Simulation summary

Ba2ZnIn3Sn4 in P-4m2 by r2SCAN meta-GGA -> energy of formation -0.42 eV per atom
orthorhombic YPdAg in Cmcm by r2SCAN meta-GGA -> energy of formation -0.64 eV per atom
orthorhombic Nb2Ni3B2 in Cmmm by r2SCAN meta-GGA -> energy of formation -0.45 eV per atom
rhombohedral Na2BiInCl6 in R3 by r2SCAN+rVV10 -> energy of formation -1.53 eV per atom
tetragonal Mg4CdIn3 in P4/mmm by r2SCAN meta-GGA -> energy of formation -0.12 eV per atom
Ag4SiP8 in I41/a by r2SCAN meta-GGA -> energy of formation -0.07 eV per atom
monoclinic Y5SbTe5 in C2/m by r2SCAN+rVV10 -> energy of formation -1.63 eV per atom
hexagonal Ba3Sr3Bi2N2 in P6_3/mmc by r2SCAN+rVV10 -> energy of formation -1.09 eV per atom